DFT results

| crystal | space group | case | functional | remark | result |
|---|---|---|---|---|---|
| CaMg4Sn2 | P42/mnm | (100) surface, ending in Ca over Mg and, on the other side, ending in Mg over Mg and Sn | r2SCAN | - | mean surface excess energy per unit area 0.81 J/m^2; azimuthally averaged mean surface stress (tensile > 0) 0.0 N/m |
| Mg2(BO3)F | Pnma | F vacancy, in the growth that favours it most | r2SCAN with HSE06 band edges | further charges may be stable | formation energy (EF = Eg/2) 1.19 eV |
| In7GaP8 | F-43m, cubic | Ga_In defect, 4a site (0, 0, 0), most favorable growth conditions for the defect | r2SCAN+rVV10 with HSE06 band edges | - | defect formation energy ΔHD,q (q = 0, EF = EV) 0.02 eV |
| 4H-silicon carbide | P63mc, hexagonal | (Sc_Si + O_i) complex | r2SCAN | - | (+/0) defect level above the top of the valence band 0.04 eV; (0/-) defect level above the top of the valence band 0.82 eV; (-/3-) defect level above the top of the valence band 2.40 eV |